Relaxed structures from a DFT study of the reaction Si-O + H2 → Si-H + H-O of one molecule with one Si-O bond in amorphous Zn2SiO4

They can include metastable forms, forms that only their symmetry keeps from distorting, and reference structures, such as a clean host or a free molecule. Many lattices were held, and may come from another functional. Learned potentials proposed many of the starting structures, and made any amorphous part.

A cell of the film with the gas or its products, at a minimum along the reaction's path (2 H, 64 O, 16 Si and 32 Zn atoms), relaxed in r2SCAN+rVV10:
114
Lattice="11.0656 0.1353 -0.1049 0.1391 10.9908 -0.0523 -0.1065 -0.0518 11.2857" pbc="T T T"
Zn 8.967 7.899 -0.073
O 0.77 1.837 0.029
Si 0.798 6.094 0.053
O 2.378 6.428 0.331
O 10.918 7.503 0.421
O 4.495 7.925 0.409
O 10.064 10.244 0.362
O 7.582 6.614 0.51
Zn 0.786 9.36 0.48
O 6.362 2.113 0.622
O 0.345 4.659 0.669
O 8.616 3.62 0.836
O 3.417 1.522 1.216
Zn 6.37 8.014 1.199
O 7.943 9.136 1.23
Zn 1.935 2.831 1.42
Si 9.138 10.096 1.724
Zn 7.752 5.12 1.772
Zn 3.443 8.24 2.066
O 8.5 0.572 2.224
O 1.68 9.062 2.177
O 3.003 4.356 2.413
Zn 6.891 1.644 2.451
Zn 10.742 4.71 2.453
O 4.687 10.42 2.459
Si 3.802 0.883 2.659
Zn 0.16 7.79 2.71
O 6.167 5.032 2.782
O 0.673 2.971 2.89
O 0.921 6.082 2.882
O 10.108 9.46 2.904
O 9.197 5.625 3.024
O 5.509 8.161 2.954
Zn 4.739 3.881 3.126
O 4.978 1.865 3.29
Si 2.384 5.543 3.365
O 3.354 6.844 3.452
Zn 1.002 10.401 3.5
O 2.539 0.674 3.61
Si 5.478 9.62 3.69
Zn 6.121 6.537 3.923
O 6.875 10.295 4.015
Zn 8.931 0.806 4.102
O 10.84 1.071 4.142
O 7.557 2.279 4.192
O 7.855 7.536 4.218
Si 0.435 2.408 4.404
Si 8.893 6.332 4.46
O 10.494 3.675 4.946
O 2.148 4.991 4.872
O 10.297 6.865 5.128
O 4.575 9.442 5.061
Zn 5.818 2.062 5.164
O 4.757 3.723 5.244
Zn 3.756 7.619 5.225
Zn 7.931 9.192 5.216
Zn 8.59 3.439 5.311
O 1.555 9.874 5.335
O 1.65 2.274 5.49
O 8.151 5.296 5.484
Zn 2.528 0.514 5.641
Zn 0.388 5.218 5.621
O 5.228 6.363 5.67
O 8.934 10.863 5.762
Zn 2.707 3.634 6.199
Si 5.064 4.906 6.353
O 2.197 7.454 6.375
H -0.051 0.718 6.481
O 6.263 0.747 6.469
Si 1.712 8.987 6.679
Si 7.823 0.767 6.842
O 8.461 2.282 6.924
Zn 5.008 10.296 6.933
Zn 10.027 7.575 6.976
O 8.264 8.397 7.006
H 0.244 0.925 7.149
O 3.734 1.17 7.062
O 6.237 4.415 7.353
O 3.737 4.85 7.357
Zn 7.773 5.596 7.404
O 1.008 4.878 7.474
O 0.253 8.834 7.45
O 2.866 9.728 7.53
Zn 10.157 10.448 7.552
O 9.656 5.897 7.886
Zn 2.491 6.28 7.929
O 5.956 9.199 8.134
O 8.348 11.036 8.172
Si 7.322 8.419 8.387
Si 10.908 5.085 8.515
Zn 9.338 2.219 8.632
Si 3.459 1.29 8.665
O 7.004 6.827 8.683
O 1.85 1.375 8.921
Zn 5.114 4.099 9.008
O 10.536 0.613 9.191
O 10.393 3.719 9.194
O 4.127 2.568 9.423
O 3.083 7.481 9.377
Zn 3.228 9.439 9.423
O 4.112 0.108 9.62
O 0.562 5.924 9.72
O 8.299 8.872 9.655
Si 0.89 0.734 10.076
O 6.852 3.929 10.059
Zn 8.871 10.776 10.093
O 8.408 1.766 10.325
Zn 6.573 5.875 10.289
O 4.599 5.538 10.356
O 1.655 10.269 10.455
Si 3.632 6.766 10.742
Zn 4.616 1.461 11.041
Si 7.452 2.836 11.083
Zn 10.248 3.197 11.149

A cell of the film after the reaction (2 H, 64 O, 16 Si and 32 Zn atoms), relaxed in r2SCAN+rVV10:
114
Lattice="11.0656 0.1353 -0.1049 0.1391 10.9908 -0.0523 -0.1065 -0.0518 11.2857" pbc="T T T"
Zn 10.405 3.335 -0.088
Zn 9.016 7.905 -0.065
O 0.717 1.828 0.064
Si 0.877 6.154 0.055
O 2.443 6.533 0.342
O 10.104 10.35 0.328
O 10.98 7.556 0.41
O 4.573 8.003 0.439
Zn 0.822 9.422 0.475
O 6.372 2.123 0.646
O 7.651 6.625 0.56
O 0.41 4.73 0.688
O 8.646 3.576 0.803
Zn 6.442 8.047 1.24
O 8.015 9.162 1.209
O 3.428 1.465 1.271
Zn 1.963 2.785 1.472
Si 9.199 10.144 1.696
Zn 7.826 5.098 1.78
Zn 3.513 8.225 2.103
O 1.778 9.113 2.151
O 8.491 0.552 2.306
O 3.023 4.352 2.429
Zn 6.958 1.746 2.467
Zn 10.829 4.747 2.473
O 4.828 10.468 2.555
Si 3.865 0.887 2.732
Zn 0.261 7.822 2.667
O 6.226 5.03 2.77
O 10.217 9.48 2.814
O 0.686 2.975 2.911
O 0.982 6.116 2.93
O 5.577 8.175 3.003
Zn 4.772 3.923 3.144
O 9.253 5.568 3.053
O 5.001 1.921 3.327
Si 2.429 5.527 3.415
Zn 1.094 10.476 3.448
O 3.419 6.82 3.481
O 2.618 0.666 3.709
Si 5.571 9.618 3.773
Zn 6.209 6.517 3.937
O 10.784 1.061 4.063
Zn 8.894 0.667 4.225
O 7.945 7.5 4.169
O 6.972 10.24 4.206
O 7.529 2.256 4.251
Si 0.353 2.393 4.407
Si 8.963 6.296 4.483
O 10.417 3.669 4.932
O 2.19 4.943 4.91
O 4.623 9.443 5.11
H 10.63 9.802 5.122
Zn 5.774 2.086 5.206
O 4.79 3.793 5.246
O 10.355 6.824 5.181
Zn 3.836 7.608 5.233
Zn 8.533 3.438 5.347
Zn 8.09 9.079 5.261
O 1.47 9.878 5.353
O 1.503 2.263 5.537
O 8.169 5.309 5.516
O 9.797 10.085 5.538
H 8.062 0.432 5.732
Zn 0.422 5.135 5.651
O 5.315 6.404 5.687
Zn 2.443 0.574 5.775
Zn 2.776 3.511 6.261
Si 5.088 4.954 6.374
O 2.33 7.523 6.427
Si 1.778 9.028 6.703
O 5.989 0.934 6.766
Si 7.588 0.969 6.992
Zn 10.12 7.615 7.014
O 8.282 8.309 7.046
Zn 5.05 10.198 6.963
O 3.529 1.694 7.078
O 8.314 2.435 7.091
O 6.254 4.459 7.38
O 3.766 4.919 7.371
Zn 7.819 5.612 7.444
O 2.951 9.927 7.42
O 1.044 4.883 7.5
Zn 10.19 10.437 7.471
O 0.41 8.819 7.605
O 9.703 5.94 7.939
Zn 2.528 6.312 7.968
O 8.37 10.981 8.03
O 5.996 9.178 8.21
Si 7.365 8.388 8.429
Si 10.958 5.121 8.545
Si 3.404 1.536 8.69
Zn 9.4 2.281 8.66
O 7.058 6.812 8.765
O 1.807 1.511 8.981
Zn 5.113 4.185 9.014
O 10.539 0.649 9.084
O 10.43 3.771 9.252
O 3.123 7.626 9.384
Zn 3.236 9.589 9.374
O 4.121 0.274 9.496
O 4.042 2.748 9.578
O 0.665 5.955 9.724
O 8.366 8.887 9.659
Zn 8.876 10.78 10.03
Si 0.853 0.784 10.063
O 6.839 3.947 10.088
O 8.31 1.721 10.233
O 4.626 5.653 10.335
Zn 6.6 5.881 10.366
O 1.652 10.326 10.408
Si 3.687 6.893 10.738
Zn 4.601 1.528 11.065
Si 7.449 2.817 11.059

A cell of the film with the gas or its products, at a minimum along the reaction's path (2 H, 64 O, 16 Si and 32 Zn atoms), relaxed in r2SCAN+rVV10:
114
Lattice="11.0656 0.1353 -0.1049 0.1391 10.9908 -0.0523 -0.1065 -0.0518 11.2857" pbc="T T T"
O 0.722 1.724 0.02
Zn 9.002 7.784 -0.026
H 6.481 10.369 -0.049
Si 0.821 6.008 0.072
O 2.401 6.363 0.329
O 4.503 7.878 0.413
O 10.079 10.193 0.4
O 7.578 6.526 0.513
O 10.945 7.415 0.458
Zn 0.805 9.311 0.498
O 6.355 2.058 0.636
O 0.369 4.571 0.687
O 8.612 3.558 0.86
O 3.404 1.385 1.226
Zn 6.378 7.93 1.202
O 8.004 8.986 1.301
Zn 1.914 2.695 1.438
Zn 7.76 5.056 1.791
Si 9.162 10.003 1.764
Zn 3.452 8.135 2.081
O 1.702 8.987 2.185
O 8.455 0.454 2.262
O 2.998 4.233 2.426
Zn 6.882 1.586 2.462
Zn 10.741 4.621 2.471
O 4.684 10.321 2.515
Si 3.791 0.784 2.689
Zn 0.191 7.693 2.715
O 6.186 4.939 2.81
O 0.648 2.865 2.901
O 0.933 5.976 2.923
O 10.153 9.378 2.932
O 9.211 5.581 3.026
O 5.534 8.061 2.969
Zn 4.747 3.798 3.131
O 4.964 1.777 3.301
Si 2.392 5.414 3.395
O 3.367 6.72 3.453
Zn 0.984 10.328 3.512
O 2.531 0.609 3.654
Si 5.49 9.509 3.723
Zn 6.16 6.444 3.949
O 10.762 0.967 4.118
O 6.879 10.188 4.081
Zn 8.864 0.674 4.158
O 7.501 2.15 4.24
O 7.885 7.454 4.279
Si 0.345 2.299 4.409
Si 8.922 6.241 4.488
O 10.405 3.594 4.904
O 2.184 4.856 4.906
O 4.59 9.301 5.09
Zn 5.754 1.933 5.2
O 4.771 3.642 5.25
O 10.335 6.738 5.164
Zn 3.754 7.485 5.217
Zn 8.519 3.334 5.332
Zn 7.935 9.094 5.28
O 1.513 9.838 5.354
O 1.496 2.187 5.55
O 8.147 5.205 5.491
Zn 0.41 5.048 5.636
Zn 2.448 0.492 5.709
O 5.247 6.278 5.684
O 8.892 10.803 5.863
Zn 2.774 3.414 6.225
Si 5.065 4.821 6.365
O 2.225 7.417 6.401
O 6.164 0.616 6.534
Si 1.729 8.95 6.68
Si 7.729 0.684 6.927
Zn 5.015 10.06 6.948
O 3.616 1.449 7.033
O 8.349 2.208 6.978
Zn 10.111 7.47 6.992
O 8.369 8.366 7.071
O 6.238 4.334 7.369
O 3.743 4.775 7.366
Zn 7.799 5.476 7.417
O 1.019 4.8 7.5
O 0.296 8.784 7.494
O 2.932 9.736 7.461
Zn 10.037 10.283 7.572
O 9.671 5.813 7.898
Zn 2.497 6.194 7.927
O 6.016 9.083 8.205
O 8.241 10.962 8.261
Si 7.401 8.324 8.437
Si 10.919 5.003 8.536
Si 3.411 1.346 8.648
Zn 9.332 2.15 8.626
O 7.084 6.732 8.695
O 1.809 1.348 8.919
Zn 5.098 4.046 9.016
O 10.514 0.531 9.097
O 10.387 3.64 9.208
O 3.075 7.458 9.37
Zn 3.191 9.427 9.392
O 4.096 0.102 9.497
O 4.059 2.571 9.512
O 0.565 5.845 9.742
O 8.379 8.774 9.7
Si 0.847 0.664 10.032
O 6.851 3.844 10.06
Zn 8.872 10.718 10.141
O 4.613 5.517 10.331
Zn 6.59 5.788 10.284
O 8.445 1.711 10.364
O 1.619 10.197 10.408
H 6.099 10.247 10.538
Si 3.64 6.735 10.728
Zn 4.602 1.392 11.04
Si 7.455 2.77 11.102
Zn 10.237 3.124 11.159

A cell of the film with the gas or its products, at a minimum along the reaction's path (2 H, 64 O, 16 Si and 32 Zn atoms), relaxed in r2SCAN+rVV10:
114
Lattice="11.0656 0.1353 -0.1049 0.1391 10.9908 -0.0523 -0.1065 -0.0518 11.2857" pbc="T T T"
O 0.774 1.825 0.015
Zn 8.92 7.914 -0.041
Si 0.73 6.156 0.075
O 4.366 8.37 0.246
O 2.255 6.618 0.387
O 10.046 10.261 0.357
O 7.44 6.678 0.466
O 10.805 7.508 0.488
Zn 0.781 9.425 0.547
O 6.41 2.17 0.61
O 0.364 4.684 0.679
O 8.652 3.684 0.774
H 4.463 6.237 1.008
Zn 6.24 8.179 1.053
O 7.867 9.228 1.153
O 3.425 1.516 1.262
Zn 1.921 2.792 1.45
Zn 7.754 5.183 1.716
Si 9.094 10.124 1.708
Zn 3.425 8.342 2.072
O 8.516 0.618 2.216
O 1.625 9.118 2.268
O 2.998 4.378 2.409
Zn 6.949 1.739 2.452
Zn 10.768 4.698 2.472
O 4.642 10.402 2.519
Si 3.825 0.895 2.714
Zn 0.1 7.8 2.731
O 6.227 4.938 2.79
O 0.703 2.962 2.946
O 9.219 5.673 2.948
O 0.904 6.096 2.919
O 5.517 8.166 2.892
O 10 9.445 2.905
Zn 4.722 3.88 3.136
O 5.045 1.855 3.269
Si 2.385 5.577 3.361
O 3.33 6.901 3.437
Zn 1.086 10.425 3.628
O 2.587 0.747 3.713
Si 5.501 9.592 3.7
Zn 6.122 6.531 3.808
O 6.894 10.29 3.998
Zn 8.98 0.782 4.098
O 10.881 1.07 4.207
O 7.617 2.262 4.217
O 7.847 7.54 4.171
Si 8.909 6.357 4.395
Si 0.451 2.419 4.473
O 2.18 5.021 4.878
O 10.52 3.725 4.962
O 10.304 6.915 5.074
O 4.64 9.378 5.088
Zn 5.862 2.028 5.151
O 4.762 3.663 5.189
Zn 3.766 7.587 5.232
Zn 7.978 9.191 5.169
Zn 8.62 3.44 5.329
O 8.19 5.302 5.406
O 1.64 9.932 5.499
O 1.612 2.299 5.627
Zn 0.415 5.298 5.618
O 5.252 6.316 5.579
Zn 2.543 0.591 5.753
O 9.006 10.842 5.776
Zn 2.582 3.726 6.33
Si 5.096 4.859 6.253
O 2.261 7.453 6.447
O 6.322 0.727 6.463
Si 7.877 0.748 6.846
Si 1.802 8.987 6.817
O 8.53 2.257 6.93
Zn 10.071 7.603 6.944
Zn 5.027 10.244 6.949
O 8.283 8.376 6.964
O 3.824 1.067 7.138
O 6.336 4.361 7.19
O 3.836 4.816 7.338
Zn 7.816 5.643 7.284
O 1.098 4.921 7.499
O 0.299 8.818 7.505
Zn 10.199 10.43 7.531
O 2.944 9.643 7.738
O 9.713 5.881 7.778
Zn 2.657 6.288 8.013
O 5.997 9.197 8.163
O 8.382 11 8.175
Si 7.359 8.405 8.355
Si 10.95 5.125 8.501
Zn 9.444 2.218 8.611
O 7.011 6.798 8.594
Si 3.545 1.209 8.738
Zn 5.323 3.852 8.764
O 1.949 1.378 8.974
O 10.621 0.626 9.089
O 10.443 3.751 9.171
O 4.242 2.514 9.445
O 3.289 7.302 9.494
O 8.344 8.818 9.621
O 4.183 0.068 9.739
O 0.485 5.994 9.742
Zn 3.412 9.304 9.657
O 6.91 3.913 9.99
Si 0.94 0.714 10.065
Zn 8.889 10.753 10.069
Zn 6.672 5.841 10.177
O 8.466 1.762 10.3
O 4.576 5.343 10.268
O 1.668 10.254 10.488
Si 7.516 2.838 11.049
H 4.656 4.729 11.021
Si 3.695 6.765 11.033
Zn 4.668 1.402 11.117
Zn 10.304 3.24 11.114

A cell of the film after the reaction (2 H, 64 O, 16 Si and 32 Zn atoms), relaxed in r2SCAN+rVV10:
114
Lattice="11.0656 0.1353 -0.1049 0.1391 10.9908 -0.0523 -0.1065 -0.0518 11.2857" pbc="T T T"
Zn 10.394 3.273 -0.097
O 0.761 1.809 0.041
Zn 8.94 7.995 -0.023
Si 0.71 6.179 0.153
O 2.186 6.813 0.443
O 10.038 10.212 0.425
O 7.631 6.629 0.545
O 4.499 7.681 0.458
O 6.415 2.077 0.625
O 10.756 7.496 0.577
Zn 0.768 9.342 0.554
O 0.408 4.676 0.733
O 8.642 3.64 0.861
O 3.423 1.53 1.246
Zn 6.319 7.969 1.192
O 7.824 9.216 1.21
Zn 1.946 2.847 1.431
Zn 7.784 5.129 1.805
Si 9.065 10.088 1.766
Zn 3.293 8.065 1.993
O 8.516 0.6 2.24
O 1.615 9.064 2.276
O 3.01 4.383 2.438
Zn 6.89 1.612 2.478
Zn 10.795 4.697 2.525
O 4.712 10.443 2.47
Si 3.828 0.897 2.691
Zn 11.135 7.919 2.695
O 6.189 5.052 2.79
O 0.739 2.963 2.954
O 9.244 5.658 3.013
O 0.926 6.097 2.975
O 5.533 8.159 2.978
O 9.946 9.407 2.983
Zn 4.754 3.911 3.129
O 5.012 1.893 3.285
Si 2.386 5.535 3.431
O 3.372 6.824 3.505
Zn 1.094 10.42 3.569
O 2.597 0.711 3.69
Si 5.495 9.621 3.687
Zn 6.147 6.557 3.935
O 6.89 10.318 4.013
Zn 8.989 0.838 4.106
O 10.889 1.052 4.149
O 7.586 2.28 4.204
O 7.89 7.543 4.272
Si 0.475 2.383 4.461
Si 8.933 6.336 4.458
O 2.164 4.947 4.927
O 10.524 3.664 4.97
O 10.342 6.839 5.136
Zn 8.075 9.256 5.123
O 4.604 9.462 5.075
Zn 5.846 2.055 5.157
O 4.779 3.714 5.238
Zn 3.803 7.653 5.231
Zn 8.627 3.42 5.31
O 8.169 5.272 5.427
O 1.567 9.915 5.432
O 1.624 2.242 5.619
Zn 2.55 0.516 5.735
Zn 0.414 5.181 5.702
O 5.258 6.362 5.69
O 8.987 10.939 5.798
Zn 2.745 3.594 6.246
Si 5.098 4.892 6.34
O 2.234 7.459 6.369
O 6.293 0.768 6.478
Si 1.758 8.983 6.741
Si 7.847 0.821 6.872
O 8.483 2.335 6.965
Zn 10.133 7.528 6.983
O 8.49 8.571 7.011
Zn 5.07 10.275 6.953
O 3.789 1.133 7.124
O 6.294 4.403 7.32
Zn 7.854 5.53 7.323
O 3.791 4.818 7.365
O 0.313 8.81 7.523
O 1.09 4.89 7.578
O 2.942 9.674 7.596
Zn 10.055 10.306 7.567
O 9.732 5.816 7.791
Zn 2.537 6.27 7.905
O 6.047 9.099 8.069
O 8.18 0.102 8.268
Si 7.487 8.468 8.343
Zn 9.452 2.204 8.62
Si 10.949 5.096 8.58
O 7.294 6.849 8.596
Si 3.524 1.253 8.727
O 1.924 1.374 8.992
Zn 5.205 4.07 8.974
H 5.228 6.738 9.028
O 10.591 0.587 9.112
O 10.434 3.727 9.246
O 2.987 7.396 9.424
O 4.242 2.534 9.451
Zn 3.17 9.377 9.503
O 4.136 0.05 9.687
O 5.036 6.062 9.71
O 8.382 8.932 9.656
O 0.425 5.993 9.822
Si 0.907 0.715 10.081
O 6.87 3.914 10.1
Zn 8.93 10.826 10.131
Zn 7.002 5.835 10.208
O 8.508 1.799 10.35
O 1.628 10.241 10.501
Si 3.559 6.579 10.758
H 3.452 5.092 10.935
Zn 4.655 1.408 11.093
Si 7.506 2.816 11.116

A cell of the film after the gas was taken out (64 O, 16 Si and 32 Zn atoms), relaxed in r2SCAN+rVV10:
112
Lattice="11.0656 0.1353 -0.1049 0.1391 10.9908 -0.0523 -0.1065 -0.0518 11.2857" pbc="T T T"
O 0.724 1.717 0.022
Zn 8.99 7.8 -0.031
Si 0.812 6.009 0.072
O 2.393 6.364 0.33
O 4.494 7.886 0.414
O 10.084 10.197 0.395
O 7.577 6.539 0.525
O 10.935 7.418 0.454
Zn 0.807 9.308 0.496
O 6.368 2.011 0.619
O 0.354 4.574 0.687
O 8.604 3.547 0.867
O 3.402 1.389 1.228
Zn 6.373 7.95 1.2
O 7.97 9.041 1.253
Zn 1.907 2.687 1.443
Zn 7.755 5.054 1.789
Si 9.153 10.016 1.75
Zn 3.445 8.131 2.083
O 1.693 8.983 2.191
O 8.474 0.473 2.262
O 2.994 4.233 2.428
Zn 6.881 1.577 2.463
Zn 10.738 4.619 2.474
O 4.684 10.323 2.51
Si 3.791 0.785 2.689
Zn 0.183 7.692 2.712
O 6.18 4.935 2.807
O 0.647 2.864 2.905
O 0.93 5.976 2.923
O 10.127 9.367 2.919
O 9.206 5.573 3.029
O 5.529 8.061 2.967
Zn 4.74 3.8 3.144
O 4.965 1.779 3.301
Si 2.388 5.415 3.396
O 3.364 6.72 3.456
Zn 0.985 10.323 3.515
O 2.531 0.607 3.654
Si 5.488 9.512 3.719
Zn 6.157 6.442 3.944
O 10.769 0.962 4.122
O 6.88 10.189 4.073
Zn 8.869 0.683 4.157
O 7.501 2.154 4.239
O 7.883 7.455 4.273
Si 0.349 2.296 4.413
Si 8.919 6.24 4.487
O 10.408 3.589 4.911
O 2.182 4.854 4.907
O 4.585 9.31 5.084
Zn 5.756 1.937 5.199
O 10.331 6.735 5.163
Zn 3.756 7.49 5.219
Zn 8.52 3.339 5.333
O 4.769 3.642 5.254
Zn 7.94 9.094 5.274
O 1.511 9.836 5.361
O 8.141 5.208 5.491
O 1.503 2.183 5.552
Zn 0.41 5.046 5.638
Zn 2.451 0.487 5.71
O 5.247 6.279 5.683
O 8.893 10.803 5.857
Zn 2.775 3.411 6.232
Si 5.064 4.824 6.367
O 2.232 7.419 6.407
O 6.17 0.622 6.53
Si 1.733 8.949 6.689
Si 7.735 0.688 6.922
Zn 5.011 10.078 6.942
O 3.626 1.438 7.039
O 8.359 2.209 6.974
Zn 10.117 7.46 6.997
O 8.38 8.368 7.073
O 6.236 4.337 7.374
O 3.742 4.775 7.368
Zn 7.797 5.477 7.418
O 1.023 4.8 7.501
O 0.297 8.778 7.497
O 2.931 9.742 7.471
Zn 10.029 10.268 7.571
O 9.673 5.8 7.894
Zn 2.499 6.195 7.932
O 6.004 9.059 8.162
O 8.245 10.965 8.256
Si 7.394 8.326 8.43
Si 10.922 4.997 8.536
Zn 9.354 2.141 8.617
Si 3.425 1.339 8.656
O 7.097 6.731 8.705
O 1.823 1.334 8.926
Zn 5.098 4.053 9.02
O 10.525 0.519 9.095
O 10.4 3.633 9.209
O 3.072 7.459 9.372
Zn 3.22 9.428 9.402
O 4.126 0.105 9.513
O 4.055 2.578 9.512
O 0.561 5.846 9.742
O 8.352 8.792 9.701
Si 0.855 0.654 10.036
O 6.841 3.842 10.076
Zn 8.881 10.719 10.135
O 4.614 5.524 10.334
Zn 6.592 5.792 10.294
O 8.461 1.717 10.354
O 1.633 10.191 10.414
Si 3.635 6.738 10.731
Zn 4.597 1.408 11.042
Si 7.458 2.757 11.099
Zn 10.236 3.117 11.162

A cell of the film with the gas or its products, at a minimum along the reaction's path (2 H, 64 O, 16 Si and 32 Zn atoms), relaxed in r2SCAN+rVV10:
114
Lattice="10.7586 0.0829 0.1027 0.0851 10.853 0.1202 0.1073 0.1251 11.2043" pbc="T T T"
O 0.272 7.76 0.181
O 8.76 3.318 0.321
Zn 0.746 4.358 0.539
O 5.304 7.78 0.511
Zn 3.387 7.234 0.584
Zn 5.325 1.128 0.905
Zn 2.411 1.937 0.888
Zn 7.03 6.965 0.949
O 7.306 0.615 1.173
O 4.366 4.897 1.2
Si 8.324 10.115 1.235
O 2.023 5.963 1.338
O 1.836 0.177 1.525
Si 3.014 9.852 1.518
Si 9.098 3.403 1.887
O 7.52 8.849 1.904
O 4.516 10.383 1.861
O 2.147 3.484 2.076
Zn 5.999 4.121 2.143
Si 3.039 4.894 2.149
Zn 0.853 7.483 2.063
O 10.187 4.593 2.152
Zn 5.579 8.856 2.211
O 9.528 10.274 2.31
O 5.069 2.413 2.402
O 2.594 8.529 2.417
O 6.657 5.918 2.523
Zn 0.255 0.332 2.554
O 9.926 2.104 2.638
O 7.701 3.255 2.73
Zn 7.979 1.274 3.01
Zn 0.545 3.338 3.282
O 3.289 5.339 3.652
O 10.594 8.062 3.714
Zn 8.758 8.853 3.697
O 5.21 7.783 3.782
Si 4.943 1.78 3.873
O 6.247 0.728 4.047
O 3.517 1.054 3.952
Si 6.386 6.651 3.963
Zn 3.307 7.866 4.185
O 1.073 0.369 4.351
O 7.767 7.385 4.445
O 8.514 10.62 4.864
Si 2.578 0.206 4.991
O 5.138 2.801 5.098
O 0.599 3.835 5.074
O 6.092 5.578 5.136
O 1.819 7.068 5.117
Zn 2.108 5.114 5.21
Si 0.338 7.729 5.158
O 3.247 9.552 5.242
Si 7.014 0.231 5.465
Zn 10.248 0.192 5.593
O 8.7 4.091 5.67
Zn 6.84 3.475 5.834
Zn 8.355 6.065 5.808
O 10.185 6.718 6.028
O 0.175 9.124 6.006
Si 10.149 3.539 6.236
O 2.794 0.895 6.447
O 10.036 1.919 6.412
O 6.177 10.06 6.405
O 7.236 1.486 6.487
Zn 4.711 5.567 6.524
Zn 3.856 2.563 6.608
O 3.185 4.345 6.588
H 7.759 8.537 6.784
Zn 4.435 9.181 6.752
H 8.482 8.373 6.853
O 3.974 7.299 7.191
O 5.914 4.291 7.441
O 10.534 4.235 7.672
O 7.998 5.96 7.766
Zn 10.668 6.157 7.81
Zn 8.762 1.588 7.888
Zn 5.831 0.423 8.008
Zn 10.834 9.139 8.046
O 1.8 6.028 8.225
Zn 2.213 4.143 8.315
O 9.3 10.296 8.295
Zn 2.829 0.43 8.424
O 4.622 1.927 8.362
Si 2.838 7.249 8.396
Si 7.049 4.797 8.459
O 1.929 8.615 8.516
O 1.765 2.307 8.555
O 4.44 10.01 8.575
O 7.963 3.513 8.838
O 10.031 7.591 9.049
Zn 7.766 7.239 9.206
O 7.298 0.708 9.319
O 7.066 8.986 9.367
O 9.92 1.979 9.45
Si 8.209 10.144 9.483
O 1.18 0.154 9.619
Zn 9.713 3.973 9.624
Si 0.736 1.728 9.666
O 6.476 5.647 9.739
O 3.642 3.959 9.77
O 3.725 7.05 9.779
Si 4.484 2.571 9.865
Zn 4.992 8.853 10.015
Zn 4.734 5.389 10.434
O 10.735 5.479 10.401
Zn 1.393 9.238 10.373
Zn 7.701 2.291 10.516
Si 10.163 7.005 10.588
O 5.85 2.807 10.739
O 3.79 1.423 10.82
O 8.962 9.995 10.932
O 0.959 2.592 11.057
O 8.632 6.932 11.064
O 3.128 9.308 11.229

A cell of the film with the gas or its products, at a minimum along the reaction's path (2 H, 64 O, 16 Si and 32 Zn atoms), relaxed in r2SCAN+rVV10:
114
Lattice="10.7586 0.0829 0.1027 0.0851 10.853 0.1202 0.1073 0.1251 11.2043" pbc="T T T"
O 0.308 7.736 0.161
O 8.753 3.357 0.338
Zn 0.771 4.385 0.539
O 5.361 7.8 0.514
Zn 3.431 7.279 0.629
Zn 2.411 1.943 0.922
Zn 5.41 1.114 0.96
Zn 7.072 6.976 0.988
O 7.446 0.591 1.244
O 4.429 4.88 1.288
O 2.07 5.952 1.32
Si 8.431 10.069 1.268
Si 3.057 9.868 1.505
O 1.887 0.184 1.564
Si 9.153 3.398 1.894
O 4.562 10.378 1.863
Zn 0.856 7.494 2.048
O 7.586 8.845 1.999
O 2.197 3.477 2.12
O 9.776 10.071 2.148
Zn 6.064 4.075 2.162
O 10.233 4.6 2.159
Si 3.06 4.898 2.181
Zn 5.646 8.889 2.235
O 2.623 8.515 2.372
Zn 0.262 0.329 2.548
O 5.244 2.322 2.504
O 6.767 5.893 2.548
O 10.004 2.102 2.578
O 7.78 3.266 2.785
Zn 7.931 1.312 3.109
Zn 0.584 3.292 3.296
O 3.239 5.386 3.683
O 5.175 7.713 3.695
Zn 8.839 8.83 3.686
O 10.627 7.986 3.751
Si 6.376 6.634 3.949
O 3.579 1.044 3.98
Si 5.074 1.639 3.961
O 6.286 0.543 4.17
Zn 3.289 7.848 4.161
O 1.085 0.528 4.352
O 7.692 7.434 4.55
O 8.658 10.784 4.547
Si 2.573 0.254 4.988
O 0.542 3.841 5.085
O 5.996 5.559 5.094
O 5.238 2.712 5.16
Zn 2.067 5.098 5.232
O 1.845 7.072 5.204
Si 0.377 7.757 5.204
O 3.1 9.549 5.212
Zn 10.248 0.238 5.522
Si 7.301 10.614 5.633
Zn 6.78 3.709 5.675
O 8.651 4.154 5.659
Zn 8.411 6.143 5.849
O 5.976 9.492 5.847
H 6.424 8.628 5.888
O 0.217 9.19 5.99
O 10.2 6.796 6.116
Si 10.082 3.554 6.238
H 8.154 9.547 6.32
O 9.898 1.939 6.392
O 2.856 0.892 6.464
Zn 3.929 2.572 6.63
O 3.174 4.326 6.594
Zn 4.658 5.599 6.551
O 7.104 0.938 6.668
Zn 4.188 9.232 6.781
O 3.963 7.307 7.237
O 5.883 4.306 7.415
O 10.466 4.242 7.671
O 7.939 5.985 7.751
Zn 8.721 1.51 7.901
Zn 10.722 6.136 7.851
Zn 10.82 9.134 8.028
Zn 5.842 0.506 8.091
O 1.831 5.999 8.301
O 4.607 1.979 8.444
Zn 2.287 4.131 8.368
Si 7.022 4.788 8.442
O 9.339 10.307 8.384
Zn 2.851 0.51 8.47
Si 2.844 7.24 8.453
O 1.937 8.609 8.531
O 4.49 10.068 8.528
O 1.74 2.329 8.556
O 7.925 3.491 8.815
O 10.036 7.583 9.042
Zn 7.757 7.222 9.233
O 7.045 8.975 9.26
O 7.293 0.677 9.456
O 9.907 1.981 9.471
Si 8.196 10.11 9.508
Zn 9.672 3.975 9.619
O 1.211 0.185 9.655
Si 0.727 1.749 9.686
O 6.472 5.627 9.741
O 3.758 7.074 9.819
O 3.661 3.982 9.869
Si 4.512 2.597 9.96
Zn 5.023 8.859 9.99
O 10.723 5.468 10.392
Zn 1.4 9.258 10.387
Zn 4.765 5.416 10.522
Zn 7.751 2.264 10.562
Si 10.172 7.001 10.579
O 5.893 2.812 10.818
O 3.824 1.435 10.888
O 8.911 9.853 10.942
O 0.976 2.618 11.067
O 8.64 6.932 11.061
O 3.172 9.348 11.204
